DFT results

r²SCAN+rVV10 predicts that chromium tritelluride in #14 has a hole mass (along a) of 0.64 m_e, a hole mass (along b) of 0.99 m_e and a hole mass (normal to the ab plane) of 2.0 m_e.

r²SCAN+rVV10 gives C12H24B2F8Na5NdO21 in R32 a hole mass (in the ab plane) of 22 m_e.

r²SCAN predicts that CsPmSe2O8 in #147 has a hole mass (in the ab plane) of 6.6 m_e and a hole mass (along c) of 8.9 m_e.

r²SCAN gives SnCuY3S7 in #173 a hole mass (in the ab plane) of 1.1 m_e and a hole mass (along c) of 2.9 m_e.

r²SCAN gives potassium tetrafluorogallate in #63 a hole mass (along a) of 2.8 m_e and a hole mass (along b) of 20 m_e.

r²SCAN gives SnZnP14 in #62 a hole mass (along c) of 1.1 m_e, a hole mass (along b) of 1.7 m_e and a hole mass (along a) of 1.9 m_e.

r²SCAN+rVV10 predicts that Cd4TeSe2S in #121 has a hole mass (in the ab plane) of 0.80 m_e and a hole mass (along c) of 0.64 m_e.

r²SCAN+U gives MoSn2KF8 in #2 a hole mass (at 8° from c) of 1.3 m_e, a hole mass (at 19° from the normal to the bc plane) of 1.8 m_e and a hole mass (at 22° from b) of 9.3 m_e.

r²SCAN+U gives CoSO4F in #2 a hole mass (at 17° from [10−1]) of 2.6 m_e, a hole mass (at 13° from [110]) of 5.1 m_e and a hole mass (at 23° from [01−1]) of 8.9 m_e.

r²SCAN+rVV10 predicts that copper strontium tin selenide in #23 has a hole mass (along b) of 0.29 m_e, a hole mass (along c) of 0.60 m_e and a hole mass (along a) of 0.85 m_e.

r²SCAN+rVV10 predicts that PaRbOCl4 in #12 has a hole mass (along b) of 1.1 m_e, a hole mass (at 7° from a) of 2.4 m_e and a hole mass (at 7° from the normal to the ab plane) of 3.9 m_e.

r²SCAN+rVV10 gives Pb2ZnO2I2 in C2/m a hole mass (at 10° from the normal to the bc plane) of 0.53 m_e, a hole mass (along b) of 1.9 m_e and a hole mass (at 10° from c) of 3.1 m_e.

r²SCAN+rVV10 gives C9H18CoN3OS2 in #2 a hole mass (at 20° from [101]) of 20 m_e and a hole mass (at 9° from the normal to the ac plane) of 34 m_e.

r²SCAN+U predicts that LiUCl5 in C2/c has a hole mass (at 2° from [101]) of 2.3 m_e and a hole mass (along b) of 43 m_e.

r²SCAN+rVV10 predicts that C4H3N3O4Zn in #29 has a hole mass (along b) of 3.0 m_e, a hole mass (along c) of 8.2 m_e and a hole mass (along a) of 38 m_e.

r²SCAN+rVV10 gives C7H14AgF3O3S4Si in #4 a hole mass (along b) of 1.2 m_e and a hole mass (along a) of 50 m_e.

r²SCAN+rVV10 gives V2PaNa3Te6 in #12 a hole mass (at 3° from c) of 6.1 m_e, a hole mass (at 3° from the normal to the bc plane) of 12 m_e and a hole mass (along b) of 19 m_e.

r²SCAN+rVV10 gives C14H26NiO6 in #2 a hole mass (at 2° from [1−11]) of 15 m_e and a hole mass (at 23° from a) of 28 m_e.

r²SCAN+rVV10 gives SnBaRb2Se4 in #121 a hole mass (in the ab plane) of 1.6 m_e and a hole mass (along c) of 2.8 m_e.

r²SCAN predicts that RhInRb2O4 in #164 has a hole mass (in the ab plane) of 4.9 m_e.

r²SCAN predicts that MgCa2BaSi2O8 in #164 has a hole mass (in the ab plane) of 1.7 m_e and a hole mass (along c) of 12 m_e.

r²SCAN+U predicts that MoSnMnO6 in #102 has a hole mass (in the ab plane) of 7.2 m_e and a hole mass (along c) of 8.0 m_e.

r²SCAN+rVV10 gives TcCl2F2 in #71 a hole mass (along c) of 2.1 m_e, a hole mass (along b) of 2.8 m_e and a hole mass (along a) of 3.1 m_e.

r²SCAN gives NpAl2Sr3O9 in #164 a hole mass (in the ab plane) of 1.6 m_e and a hole mass (along c) of 4.0 m_e.

r²SCAN+rVV10 predicts that C2H3N3O4SZn in P-1 has a hole mass (along a) of 7.2 m_e and a hole mass (at 3° from the normal to the ac plane) of 45 m_e.

r²SCAN+rVV10 gives BaGe2Br6 in #12 a hole mass (along b) of 0.13 m_e, a hole mass (at 3° from the normal to the ab plane) of 41 m_e and a hole mass (at 3° from a) of 46 m_e.

r²SCAN predicts that Bi2Fr2O5 in #1 has a hole mass (at 4° from b) of 3.8 m_e, a hole mass (at 4° from the normal to the bc plane) of 13 m_e and a hole mass (at 10° from the normal to the ab plane) of 48 m_e.

r²SCAN+rVV10 gives SnRbCsCl6 in #149 a hole mass (in the ab plane) of 44 m_e and a hole mass (along c) of 17 m_e.

r²SCAN+rVV10 gives CdDyFrSe3 in #63 a hole mass (along a) of 0.36 m_e, a hole mass (along c) of 1.4 m_e and a hole mass (along b) of 4.5 m_e.

r²SCAN gives InRb3H6 in #36 a hole mass (along c) of 1.5 m_e, a hole mass (along a) of 8.4 m_e and a hole mass (along b) of 16 m_e.

r²SCAN predicts that Li4PtHfO6 in C2 has a hole mass (at 7° from c) of 2.5 m_e, a hole mass (at 7° from the normal to the bc plane) of 3.4 m_e and a hole mass (along b) of 4.8 m_e.

r²SCAN predicts that Sn2Na3ClF6 in #167 has a hole mass (in the ab plane) of 0.82 m_e.